Task: estimate the DFT-r2SCAN result for the (100) face of tetragonal InNi2Np2 (P4/mbm) (10.5 Å thin film) (remark: not the ground state).
Answer: net moment 1.5 μB per atom

Q: What does DFT-r2SCAN give for tetragonal Co3Ge4NiPd4 (I-42m)?
A: The net moment is 0.2 μB per atom.

Q: What does vdW-DF2 give for tetragonal Fe2Ni3PtV2 (I4mm)?
A: The net moment is 0.7 μB per atom.

Task: estimate the DFT-r2SCAN result for the (10-10) face of rhombohedral Fe2NiPt (R-3m) (6.0 Å thin film).
Answer: net moment 1.8 μB per atom